Calculated properties

InGaZnO$_4$ in a low-density amorphous state at 4.75 g/cm³, O atom (bonded to 3 Ga; 3.54 Å from the defect) at interstitial H (charge -1; as a hydroxyl; nearest metals Ga at 2.4 Å, Zn at 2.7 Å, In at 2.7 Å, In at 2.9 Å and Ga at 2.9 Å) by DFT (r2SCAN) (remark: not checked against measurements; a learned potential made the glass; it may ionize in a larger cell; metals trap two of the electrons, and in HSE06 such forms are almost never as stable as charge +1; without the cell's charged background, about 0.2 eV higher per unit of positive charge; with the core hole its sign may differ) => O 1s binding energy shift in the initial-state approximation, relative to the O mean in the pristine film 0.61 eV, initial-state ΔBE(O 1s) vs. the same atom without the defect -0.14 eV